Q: What does AK13 give for CdRb2SnTe4 (I-42m, tetragonal)?
A: The mean clamped-ion dielectric constant is 5.782 and the directionally averaged long-wavelength refractive index is 2.405.

Q: What does DFT (PBEsol) give for Cd3MgSeTe3 (Cm, monoclinic) (remark: doubtful)?
A: The mean clamped-ion dielectric constant is 7.624 and the directionally averaged long-wavelength refractive index is 2.761.

Task: estimate the DFT (PBEsol) result for Ag2F2SeSr2Te (Cm, monoclinic) (remark: doubtful).
Answer: mean clamped-ion dielectric constant 6.294 and directionally averaged long-wavelength refractive index 2.509

Task: estimate the N12 result for O3PdTe (P21/m, monoclinic) (remark: doubtful).
Answer: mean clamped-ion dielectric constant 6.601 and directionally averaged long-wavelength refractive index 2.569

Q: What does DFT (PBEsol) give for KLiTlSb (R3m) (remark: doubtful)?
A: The mean clamped-ion dielectric constant is 11.80 and the directionally averaged long-wavelength refractive index is 3.435.

Task: estimate the DFT (PBEsol) result for CsSeTl (P4/nmm, tetragonal) (remark: doubtful).
Answer: mean clamped-ion dielectric constant 6.731 and directionally averaged long-wavelength refractive index 2.595

Task: estimate the DFT (PBEsol) result for As2KMg4P (P4/mmm, tetragonal) (remark: doubtful).
Answer: mean clamped-ion dielectric constant 7.763 and directionally averaged long-wavelength refractive index 2.786

Q: What does DFT (PBEsol) give for As3Cd2CsMg2 (P4mm, tetragonal) (remark: doubtful)?
A: The mean clamped-ion dielectric constant is 10.10 and the directionally averaged long-wavelength refractive index is 3.179.